Calculated properties

Within DFT (r2SCAN), LiGa(SeO3)2 [I-42d, No. 122] is found to have a longitudinal e_max of 0.14 C m⁻², a longitudinal d_max of 3.0 pC/N, a maximum shear piezoelectric charge constant of 9.5 pC/N, a hydrostatic d coefficient magnitude of 0.0 pC/N, a maximum longitudinal piezoelectric voltage coefficient of 46.4 mV m/N and a maximum thickness-mode electromechanical coupling coefficient k_t² of 0.4 %.
Within r²SCAN+U and HSE06, cobaltkieserite (CoSO4·H2O) is found to have a frequency of the most intense IR-active phonon of 3358 1/cm, an absolute infrared intensity of the most intense band of 2369 km/mol, a total intensity of the IR-active modes of 7806 km/mol and a maximum polar-mode LO frequency ω_LO of 3432 1/cm.
Within DFT (r2SCAN), NaAgF4 [I4/mcm] is found to have a centroid of the Na-projected phonon DOS of 175 1/cm, a centroid of the Ag-projected phonon DOS of 201 1/cm and a centroid of the F-projected phonon DOS of 292 1/cm.
InSbS [C2/m] (at 600 K) was studied in r²SCAN+rVV10, where its v_median of heat carriers along the axis of largest κ equals 1.4 km/s and its median relaxation time τ of the heat carriers in the direction of maximum thermal conductivity equals 10 ps.
Holes in the valence band of ordered GeTe0.5Se0.5 [Pmc21, No. 26] was studied in HSE06 + SOC, where its absolute Seebeck coefficient S(T = 900 K) at doping level N = 1e+18 cm⁻³ equals 98 μV K⁻¹, its absolute Seebeck coefficient S(T = 900 K) at doping level N = 1e+19 cm⁻³ equals 246 μV K⁻¹, its absolute Seebeck coefficient S(T = 900 K) at doping level N = 1e+20 cm⁻³ equals 268 μV K⁻¹ and its absolute Seebeck coefficient S(T = 900 K) at doping level N = 1e+21 cm⁻³ equals 110 μV K⁻¹.
Ce2NCl3 [Ibam, No. 72] was studied in r²SCAN+U (remark: has imaginary modes), where its frequency of the most unstable phonon mode equals -23 1/cm and its maximum phonon wavenumber equals 572 1/cm.
Within DFT (r2SCAN), CoSi3P3 [P21, No. 4] (at T = 600 K) is found to have a lattice thermal conductivity (k_L) of 14 W/(m K), a k_L (no isotope scattering) of 14 W/(m K), a κ_lat (grain size 100 nm) of 8.2 W/(m K), a lattice thermal diffusivity α_L of 5.6 mm²/s, a volumetric heat capacity at constant volume of 2.55 MJ/(m³ K) and a heat-capacity-weighted mean anharmonic linewidth relative to frequency (%) of 0.64.
Within DFT (r2SCAN), rhombohedral NdAl3(BO3)4 (remark: signs depend on the cell's orientation) is found to have a piezoelectric constant e11 of -0.96 C m⁻² and a piezoelectric constant e14 of 0.35 C m⁻².
Within r²SCAN+rVV10, ordered Rb0.5Li0.5Cl [Cmcm, No. 63] is found to have a maximum phonon wavenumber of 425 1/cm, a highest zone-center longitudinal optical phonon frequency of 425 1/cm, an average phonon frequency of 168 1/cm, a Debye temperature from the mean phonon frequency of 322 K, a largest phonon DOS gap of 87 1/cm and a ZPE of 31.3 meV/atom.
CuAu3 [Pm-3m, No. 221] was studied in DFT (r2SCAN), where its maximum phonon wavenumber equals 183 1/cm, its average phonon frequency equals 95 1/cm, its Debye temperature from the mean phonon frequency equals 183 K, its largest phonon DOS gap equals 0 1/cm, its ZPE equals 17.8 meV/atom and its specific isochoric heat capacity c_v at T = 298 K equals 0.149 J/g·K.
Within DFT (r2SCAN), WAl12 [Im-3] is found to have a maximum phonon wavenumber of 384 1/cm, an average phonon frequency of 235 1/cm, a Debye temperature from the mean phonon frequency of 450 K, a largest phonon DOS gap of 0 1/cm, a ZPE of 43.7 meV/atom and a specific isochoric heat capacity c_v at T = 298 K of 0.570 J/g·K.
Within r²SCAN+rVV10, ordered Hg0.25Zn0.75Se [Pmn21, No. 31] (at T = 300 K) is found to have a frequency at 50% cumulative lattice thermal conductivity of 26 1/cm and a frequency at 90% cumulative lattice thermal conductivity of 100 1/cm.
BaLu2S4 [Pnma, No. 62] (at T = 300 K) was studied in DFT (r2SCAN), where its median MFP of heat-carrying phonons equals 49 nm, its v_median of heat-carrying phonons equals 2.2 km/s and its median phonon scattering time for heat-carrying modes equals 20 ps.
Within DFT (r2SCAN), Cu3TaTeSe3 [R3m, No. 160] is found to have a centroid of the Cu-projected phonon DOS of 131 1/cm, a centroid of the Ta-projected phonon DOS of 156 1/cm, a centroid of the Te-projected phonon DOS of 123 1/cm and a centroid of the Se-projected phonon DOS of 164 1/cm.
Within r²SCAN+rVV10, Sr3In2As4 [C2/c, No. 15] (at T = 300 K) is found to have a phonon frequency at 50% of cumulative κ_lat (grain size 100 nm) of 42 1/cm and a phonon frequency at 90% of cumulative κ_lat (grain size 100 nm) of 129 1/cm.
Within DFT (r2SCAN), ferroelectric KH2PO4 is found to have a refractive index n_a (E ∥ a) of 1.517, a refractive index for light polarized along the b axis of 1.503 and a refractive index n_c (E ∥ c) of 1.472. In experiments on KH2PO4 (I-42d), the refractive index is 1.46 (at 2000 nm, in the basal plane, in air). In experiments on KH2PO4 (tetragonal, I-42d), the refractive index is 1.4551 (single crystal, at 1529.53 nm, along c).
Sr4Mn3O10 [Cmce, No. 64] (at T = 300 K) was studied in r²SCAN+U, where its phonon frequency at 50% of cumulative κ_lat (grain size 100 nm) equals 90 1/cm and its phonon frequency at 90% of cumulative κ_lat (grain size 100 nm) equals 454 1/cm.
KSr(CO3)F [P-6m2, No. 187] was studied in DFT (r2SCAN) (remark: signs depend on the cell's orientation), where its d22 coefficient equals -9.6 pC/N.
CaTcO3 [Pnma] (at 600 K) was studied in DFT (r2SCAN), where its cubic anharmonic force as a percentage of the harmonic force at classical thermal displacements equals 22, its four-phonon share of heat-carrying phonon scattering in per cent equals 13 and its off-diagonal contribution to lattice thermal conductivity in percent equals 16.
Within r²SCAN+U, orthorhombic HoCrO3 is found to have a ΔE_f of -3.27 eV atom⁻¹.
Holes in Bi7Ta3O18 [P1] was studied in r²SCAN + SOC (remark: The holes are so heavy that they may hop rather than move in bands, which the calculation assumes), where its absolute Seebeck coefficient S(T = 900 K) at doping level N = 1e+18 cm⁻³ equals 721 μV K⁻¹, its absolute Seebeck coefficient S(T = 900 K) at doping level N = 1e+19 cm⁻³ equals 523 μV K⁻¹, its absolute Seebeck coefficient S(T = 900 K) at doping level N = 1e+20 cm⁻³ equals 324 μV K⁻¹ and its absolute Seebeck coefficient S(T = 900 K) at doping level N = 1e+21 cm⁻³ equals 120 μV K⁻¹.
Within r²SCAN+U and HSE06, fresnoite-type Ba2VSi2O8 is found to have a maximum polar-mode LO frequency ω_LO of 1095 1/cm.
Within r²SCAN + SOC, electrons in the conduction band of NaGe3P3 [Pmc21, No. 26] is found to have a maximum PF/τ at room temperature with a Seebeck coefficient of at least 100 μV/K in magnitude of 2.5 ×10¹⁰ W/(m K² s).
TaFeRuGa [F-43m, No. 216] was studied in DFT (r2SCAN) (remark: may be too low, without LO-TO splitting), where its maximum phonon wavenumber equals 301 1/cm.